Calculated properties

According to r²SCAN+U, Ba2MnGe2O7 (P-421m) has a compression modulus of 78 GPa. According to r²SCAN+rVV10, rhombohedral Ba₃Se (R3̄m, No. 166) has a formation energy per atom of -1.1 eV/atom.